[HSE] BiGeTe3 (space group No. 148): calculated direct gap Eg^dir = 0.89 eV
[Meep, on r2SCAN+rVV10] Fe2Si (iron silicide) (space group No. 164): wire-grid PER at 365 nm = 28.3 dB, wire-grid polarizer transmittance at 365 nm = 66 %
[r²SCAN] UOsGa3 intermetallic (space group No. 221): average volume per atom = 17.5 A^3/atom
[r2SCAN+rVV10] Ag2CdGeSeS3 (space group Cm): net magnetic moment μ = 0.00 μ_B/atom